DFT results

Within a collision-limit estimate on PBE0-D3(BJ), the gas-phase reaction As(iPr)3 → As(iPr)2 + iPr (remark: not checked against measurements) is found to have an upper bound on log10(k∞/s⁻¹) at 200 °C of -4.7, an upper bound on log10(k∞/s⁻¹) at 300 °C of -0.4 and an upper bound on log10(k∞/s⁻¹) at 400 °C of 2.7.

the gas-phase reaction [PbF2]2 → 2 PbF2 was studied in a collision-limit estimate on r2SCAN-D4//PBE0-D3(BJ) (remark: not checked against measurements), where its upper bound on log10(k∞/s⁻¹) at 200 °C equals -1.5, its upper bound on log10(k∞/s⁻¹) at 300 °C equals 1.9 and its upper bound on log10(k∞/s⁻¹) at 400 °C equals 4.3.

Within a collision-limit estimate on ωB97M(2)//PBE0-D3(BJ), the gas-phase reaction PF2 → PF + F (remark: not checked against measurements) is found to have an upper bound on log10(k∞/s⁻¹) at 200 °C of -38.2, an upper bound on log10(k∞/s⁻¹) at 300 °C of -28.7 and an upper bound on log10(k∞/s⁻¹) at 400 °C of -22.0.

Within a collision-limit estimate on ωB97M-V//PBE0-D3(BJ), the gas-phase reaction ReCp(CO)2(py) → ReCp(CO)(py) + CO (py: pyridine) (remark: not checked against measurements; a ground state's spin is unsure) is found to have an upper bound on log10(k∞/s⁻¹) at 200 °C of -11.2, an upper bound on log10(k∞/s⁻¹) at 300 °C of -6.0 and an upper bound on log10(k∞/s⁻¹) at 400 °C of -2.4.

Within a collision-limit estimate on CCSD(T)//PBE0-D3(BJ), the gas-phase reaction MgCl(NEt2) → MgCl + NEt2 (remark: not checked against measurements) is found to have an upper bound on log10(k∞/s⁻¹) at 200 °C of -14.8, an upper bound on log10(k∞/s⁻¹) at 300 °C of -9.1 and an upper bound on log10(k∞/s⁻¹) at 400 °C of -5.0.

the gas-phase reaction MgCp(OSiMe3) → MgCp + OSiMe3 was studied in a collision-limit estimate on CCSD(T)//PBE0-D3(BJ) (remark: not checked against measurements), where its upper bound on log10(k∞/s⁻¹) at 200 °C equals -35.4, its upper bound on log10(k∞/s⁻¹) at 300 °C equals -25.8 and its upper bound on log10(k∞/s⁻¹) at 400 °C equals -19.1.

Within a collision-limit estimate on CCSD(T)//PBE0-D3(BJ), the gas-phase reaction YCl2(OtBu) → YCl2 + OtBu (remark: not checked against measurements) is found to have an upper bound on log10(k∞/s⁻¹) at 200 °C of -37.9, an upper bound on log10(k∞/s⁻¹) at 300 °C of -28.0 and an upper bound on log10(k∞/s⁻¹) at 400 °C of -21.1.

Within a collision-limit estimate on PBE0-D3(BJ), the gas-phase reaction InH3(py) → InH3 + pyridine (py: pyridine) (remark: not checked against measurements) is found to have an upper bound on log10(k∞/s⁻¹) at 200 °C of 8.4, an upper bound on log10(k∞/s⁻¹) at 300 °C of 9.9 and an upper bound on log10(k∞/s⁻¹) at 400 °C of 11.0.

Within a collision-limit estimate on ωB97M-V//PBE0-D3(BJ), the gas-phase reaction WCl3 → WCl2 + Cl (remark: not checked against measurements; a ground state's spin is unsure) is found to have an upper bound on log10(k∞/s⁻¹) at 200 °C of -30.5, an upper bound on log10(k∞/s⁻¹) at 300 °C of -22.2 and an upper bound on log10(k∞/s⁻¹) at 400 °C of -16.4.

Within a collision-limit estimate on r2SCAN-D4//PBE0-D3(BJ), the gas-phase reaction BCl3(NMe3) → BCl3 + NMe3 (remark: not checked against measurements) is found to have an upper bound on log10(k∞/s⁻¹) at 200 °C of 6.1, an upper bound on log10(k∞/s⁻¹) at 300 °C of 8.3 and an upper bound on log10(k∞/s⁻¹) at 400 °C of 9.9.

the gas-phase reaction TaO(OH)3 → TaO(OH)2 + OH was studied in a collision-limit estimate on r2SCAN-D4//PBE0-D3(BJ) (remark: not checked against measurements), where its upper bound on log10(k∞/s⁻¹) at 200 °C equals -38.8, its upper bound on log10(k∞/s⁻¹) at 300 °C equals -28.9 and its upper bound on log10(k∞/s⁻¹) at 400 °C equals -21.9.

the gas-phase reaction CrF → Cr + F was studied in a collision-limit estimate on CCSD(T)//PBE0-D3(BJ) (remark: not checked against measurements; a large T1 diagnostic), where its upper bound on log10(k∞/s⁻¹) at 200 °C equals -38.6, its upper bound on log10(k∞/s⁻¹) at 300 °C equals -29.3 and its upper bound on log10(k∞/s⁻¹) at 400 °C equals -22.7.

Within a collision-limit estimate on r2SCAN-D4//PBE0-D3(BJ), the gas-phase reaction BH2(NCO) → BH2 + NCO (remark: not checked against measurements) is found to have an upper bound on log10(k∞/s⁻¹) at 200 °C of -44.0, an upper bound on log10(k∞/s⁻¹) at 300 °C of -33.2 and an upper bound on log10(k∞/s⁻¹) at 400 °C of -25.6.

the gas-phase reaction HfF3(OH) → HfF2(OH) + F was studied in a collision-limit estimate on CCSD(T)//PBE0-D3(BJ) (remark: not checked against measurements), where its upper bound on log10(k∞/s⁻¹) at 200 °C equals -57.0, its upper bound on log10(k∞/s⁻¹) at 300 °C equals -44.1 and its upper bound on log10(k∞/s⁻¹) at 400 °C equals -35.0.

Within a collision-limit estimate on PBE0-D3(BJ), the gas-phase reaction SeMe(NCO) → SeMe + NCO (remark: not checked against measurements) is found to have an upper bound on log10(k∞/s⁻¹) at 200 °C of -10.7, an upper bound on log10(k∞/s⁻¹) at 300 °C of -5.8 and an upper bound on log10(k∞/s⁻¹) at 400 °C of -2.3.

the gas-phase reaction Si(NMe2)3(OSiH3) → Si(NMe2)2(OSiH3) + NMe2 was studied in a collision-limit estimate on CCSD(T)//PBE0-D3(BJ) (remark: not checked against measurements), where its upper bound on log10(k∞/s⁻¹) at 200 °C equals -26.3, its upper bound on log10(k∞/s⁻¹) at 300 °C equals -18.2 and its upper bound on log10(k∞/s⁻¹) at 400 °C equals -12.5.

the gas-phase reaction BiEt2 → BiEt + Et was studied in a collision-limit estimate on ωB97M-V//PBE0-D3(BJ) (remark: not checked against measurements), where its upper bound on log10(k∞/s⁻¹) at 200 °C equals 2.4, its upper bound on log10(k∞/s⁻¹) at 300 °C equals 5.4 and its upper bound on log10(k∞/s⁻¹) at 400 °C equals 7.5.

the gas-phase reaction PtCl4 → PtCl3 + Cl was studied in a collision-limit estimate on ωB97M(2)//PBE0-D3(BJ) (remark: not checked against measurements; the functionals disagree widely), where its upper bound on log10(k∞/s⁻¹) at 200 °C equals -2.1, its upper bound on log10(k∞/s⁻¹) at 300 °C equals 1.3 and its upper bound on log10(k∞/s⁻¹) at 400 °C equals 3.6.

Within a collision-limit estimate on ωB97M-V//PBE0-D3(BJ), the gas-phase reaction TaF4(hmds) → TaF4 + hmds (hmds: bis(trimethylsilyl)amido) (remark: not checked against measurements) is found to have an upper bound on log10(k∞/s⁻¹) at 200 °C of -26.8, an upper bound on log10(k∞/s⁻¹) at 300 °C of -18.4 and an upper bound on log10(k∞/s⁻¹) at 400 °C of -12.5.

Within a collision-limit estimate on ωB97M(2)//PBE0-D3(BJ), the gas-phase reaction GeMe3(dmae) → GeMe3 + dmae (dmae: 2-dimethylaminoethoxo) (remark: not checked against measurements) is found to have an upper bound on log10(k∞/s⁻¹) at 200 °C of -23.7, an upper bound on log10(k∞/s⁻¹) at 300 °C of -16.0 and an upper bound on log10(k∞/s⁻¹) at 400 °C of -10.6.

the gas-phase reaction BHCl2 → BHCl + Cl was studied in a collision-limit estimate on ωB97M(2)//PBE0-D3(BJ) (remark: not checked against measurements), where its upper bound on log10(k∞/s⁻¹) at 200 °C equals -39.4, its upper bound on log10(k∞/s⁻¹) at 300 °C equals -29.5 and its upper bound on log10(k∞/s⁻¹) at 400 °C equals -22.6.

the gas-phase reaction Sn(OtBu)4 → Sn(OtBu)3 + OtBu was studied in a collision-limit estimate on ωB97M(2)//PBE0-D3(BJ) (remark: not checked against measurements), where its upper bound on log10(k∞/s⁻¹) at 200 °C equals -16.4, its upper bound on log10(k∞/s⁻¹) at 300 °C equals -9.9 and its upper bound on log10(k∞/s⁻¹) at 400 °C equals -5.3.

Within a collision-limit estimate on CCSD(T)//PBE0-D3(BJ), the gas-phase reaction SiMe3Cl → SiMe2Cl + Me (remark: not checked against measurements) is found to have an upper bound on log10(k∞/s⁻¹) at 200 °C of -23.7, an upper bound on log10(k∞/s⁻¹) at 300 °C of -16.2 and an upper bound on log10(k∞/s⁻¹) at 400 °C of -11.0.

the gas-phase reaction TeH(iPr) → TeH + iPr was studied in a collision-limit estimate on CCSD(T)//PBE0-D3(BJ) (remark: not checked against measurements; spin-orbit coupling is treated only roughly), where its upper bound on log10(k∞/s⁻¹) at 200 °C equals -5.3, its upper bound on log10(k∞/s⁻¹) at 300 °C equals -1.3 and its upper bound on log10(k∞/s⁻¹) at 400 °C equals 1.5.